Simulation summary

| Formula | System | Theory | Remark | Result |
|---|---|---|---|---|
| V-doped 2H-WS₂ (P63/mmc) with 3.12% of W sites substituted (5.7×10²⁰ cm⁻³) | neutral dopants periodically arranged in the layered bulk, cell fixed to the undoped r2SCAN+rVV10 one, spin-orbit interaction omitted | TASK on r²SCAN+rVV10 geometries | not checked against measurements | energy of the conduction valley at 0.25 of the way from K to H relative to the band edge (undoped host) 0.022 eV; change on doping in the energy of the conduction valley at 0.25 of the way from K to H relative to the band edge -0.025 eV |
| 2H-WSe₂:Sb (P63/mmc, 6.25% Se-site substitution, [Sb] = 2.0×10²¹ cm⁻³) | neutral dopants periodically arranged in the layered bulk, cell fixed to the undoped r2SCAN+rVV10 one, spin-orbit interaction omitted | r²SCAN on r²SCAN+rVV10 geometries | not checked against measurements | energy of the conduction valley at 0.25 of the way from K to H relative to the band edge (undoped host) 0.255 eV; change on doping in the energy of the conduction valley at 0.25 of the way from K to H relative to the band edge 0.051 eV; depth of the valence valley at K below the valence band edge (undoped host) 0.225 eV |
| 2H-MoSe2 (P63/mmc) with I on 2.08% of the Se sites (6.7×10²⁰ cm⁻³) | bulk layered crystal, periodic array of neutral dopants, at the undoped r2SCAN+rVV10 lattice, no spin-orbit coupling | HSE06 on r²SCAN+rVV10 geometries | not checked against measurements; its carriers are neither clearly free nor bound | energy of the conduction valley at 0.25 of the way from K to H relative to the band edge (undoped host) 0.170 eV; depth of the valence valley at K below the valence band edge (undoped host) 0.272 eV; change on doping in the depth of the valence valley at K below the valence band edge -0.016 eV |